DFT results

We ran r2SCAN on Y2RhPt (Pmc21) and found that its minimum Y–Rh interatomic distance is 2.81 Å and its minimum Rh–Pt interatomic distance is 2.85 Å.
When Ce5AgSn3 (P63/mcm) is calculated with r2SCAN, the minimum Ce–Ag interatomic distance is 3.19 Å, the minimum Ce–Sn interatomic distance is 3.25 Å and the dNN(Ce–Ce) is 3.31 Å.
We ran r2SCAN on HfRh (#62) and found that its minimum Hf–Rh interatomic distance is 2.59 Å.
We ran r2SCAN on TiTcPtGa (#216) and found that its minimum Tc–Ga interatomic distance is 2.66 Å, its minimum Ti–Pt interatomic distance is 2.66 Å and its minimum Ti–Tc interatomic distance is 2.66 Å.
We ran r2SCAN on Ba2Pt9Ga16 (Immm) and found that its minimum Pt–Ga interatomic distance is 2.50 Å and its minimum Ba–Ga interatomic distance is 3.32 Å.
We ran r2SCAN on NiIn6 (P4/mmm) and found that its minimum Ni–In interatomic distance is 2.69 Å and its dNN(In–In) is 3.07 Å.
When Fe₇Co (#139) is calculated with r2SCAN, the minimum Fe–Co interatomic distance is 2.46 Å and the dNN(Fe–Fe) is 2.46 Å.
When V12PdGa3 (Pmmm) is calculated with r2SCAN, the dNN(V–V) is 2.31 Å, the minimum V–Pd interatomic distance is 2.65 Å and the minimum V–Ga interatomic distance is 2.66 Å.